Computed values

Compound & Space group & Theory & Result \\
\hline
tetragonal LaZr2Pt & P4_2/n & r2SCAN, for its lowest face & surface energy 0.89 J m⁻²; work function 2.80 eV \\
Hf2ZrPbB5 & P-6m2 & r2SCAN, for its lowest face & surface energy 0.24 J m⁻²; work function 4.55 eV \\
FeZr4Ru3Te4 & P-43m & r2SCAN+rVV10, for its lowest face & surface energy 1.90 J m⁻²; E_vac − E_VBM for this surface 3.49 eV \\
monoclinic CsLa12Zn6Ge5AsO13 & P2_1/m & r2SCAN, for its lowest face & surface energy 0.36 J m⁻²; work function 1.67 eV \\
tetragonal CsIr4Ga4 & P4/mmm & PBEsol, for its lowest face & surface energy 0.35 J m⁻²; work function 1.26 eV \\
cubic K4Na4Tl3InAl4F24 & P-43m & r2SCAN+rVV10, for its lowest face & surface energy 0.55 J m⁻² \\
TlBa6Ru2Nb3O18 & P-3m1 & r2SCAN+rVV10, for its lowest face & surface energy 0.20 J m⁻²; work function 3.61 eV \\
cubic Sc4ON3 & Pm-3m & r2SCAN, for its lowest face & surface energy 1.37 J m⁻²; work function 1.86 eV \\
hexagonal CsTi28B32O8N8 & P-6m2 & r2SCAN+rVV10, for its lowest face & surface energy 0.31 J m⁻²; work function 1.71 eV \\
trigonal RbFe12Co14Ga4 & P3m1 & r2SCAN, for its lowest face & surface energy 0.41 J m⁻²; work function 1.84 eV \\
Ba2Ge3Si & P-3m1 & r2SCAN+rVV10, for its lowest face & surface energy 0.64 J m⁻²; work function 3.15 eV \\